rev-vdW-DF2 gives F out-diffusion at the Si/Ti-terminated Ti5Si3(0001) surface (F areal density 2.1 nm⁻², from the energetically preferred site 2.15–4.3 Å below the surface to that in the top 2.15 Å) (remark: not checked against measurements) an overall classical barrier height (ZPE excluded) of 1.94 eV, a zero-point energy (ZPE) contribution to the activation barrier of 0 eV and an attempt frequency at 300 °C of 3.1e+12 s⁻¹.

RPBE//r2SCAN+rVV10 gives the etch step *RuF2 + *F → RuF3(g) (the Ru is an adatom, and takes F from the terrace) on RuAl(110) with a terrace F coverage of 1.0 nm⁻² (A = 1.00 nm² per surface cell) (remark: not checked against measurements; a higher saddle may lie on the way; a structure isn't fully relaxed; its electronic state is in doubt; r2SCAN+rVV10's magnetism here may be an artefact; the open-shell product is less sure) an overall activation energy with desorption included, taken as the largest climb from any state to a later one of 3.90 eV.

rev-vdW-DF2 predicts that inward diffusion of F at the Mo(111) surface (the most weakly bound atom of an adsorbed layer of 9.7 F atoms/nm² (5 per cell), with the others left on the surface, from its most stable site up to 2.15 Å deep to that 2.15 to 4.3 Å deep) (remark: not checked against measurements; metastable, as a structure with another adatom moved lies lower) has an overall classical barrier height (ZPE excluded) of 0.43 eV, a zero-point energy (ZPE) contribution to the activation barrier of -0.02 eV and an attempt frequency at 300 °C of 6.9e+12 s⁻¹.

ωB97M-V//r2SCAN+rVV10 gives the reaction O-Cr(acac)2* + H2O → O-Cr(OH)(acac)* + Hacac (co-reactant's ligand exchange; following O-H* + Cr(acac)3 → O-Cr(acac)2* + Hacac; the grafted Cr is bonded to one O and one OH of the surface) on α-cristobalite SiO2(101) with 4.9 single silanols per nm² (1.63 nm² cell) (remark: r2SCAN+rVV10 missed its lab check on barriers; a lower path may exist; the path ends above the lowest product, and the step's own rise may be far lower; the saddle may be that of another motion) an overall reaction barrier, maximum energy rise from any state to a subsequent state, including product desorption of 3.02 eV.

HSE06-D3(BJ)//r2SCAN+rVV10 predicts that the ligand transfer F* + Hacac → acac* + HF, which hands acac to a top Li atom (originally bonded to 5 F) on LiF(100) slab (A = 1.18 nm² per surface cell) (remark: r2SCAN+rVV10 missed its lab check on barriers; a higher saddle may lie on the way; a lower path may exist; includes a rearrangement after desorption; the barrier may be largely the molecule's release from another site; the saddle may be that of another motion) has an overall activation energy with desorption included, taken as the largest climb from any state to a later one of 2.13 eV.

ωB97M-V//r2SCAN+rVV10 gives the ligand transfer F* + NbCl5 → Cl* + NbFCl4, which hands Cl to a top Ga atom (originally bonded to 5 F) on five-coordinate site of GaF3(01-12) (A = 2.01 nm² per surface cell) (remark: r2SCAN+rVV10 missed its lab check on barriers; a lower path may exist; a more strongly bound state lies off this path; no saddle was found; the ligand ends on another atom) an overall activation energy with desorption included, taken as the largest climb from any state to a later one of 1.26 eV.

rev-vdW-DF2 gives inward migration of phosphorus at the stepped (10-15) surface of ruthenium (1.0 P atoms/nm² coverage, out of the favoured surface site into the favoured site 2.15 to 4.3 Å below the surface) (remark: not checked against measurements; a lower route may have been missed) an overall classical barrier height (ZPE excluded) of 6.36 eV, a zero-point energy (ZPE) contribution to the activation barrier of 0.02 eV and an attempt frequency at 300 °C of 2.1e+12 s⁻¹.

rev-vdW-DF2 gives H migration toward the Si-terminated (110) face of Mo3Si from below (θ_H = 10.3 nm⁻² (7 atoms/cell), least-bound atom, IS: lowest minimum at depth 2.15–4.3 Å, FS: lowest subsurface minimum at depth ≤ 2.15 Å, rest of the adlayer still adsorbed) (remark: not checked against measurements) an overall classical barrier height (ZPE excluded) of 0.33 eV, a zero-point energy (ZPE) contribution to the activation barrier of -0.06 eV and an attempt frequency at 300 °C of 1.1e+13 s⁻¹.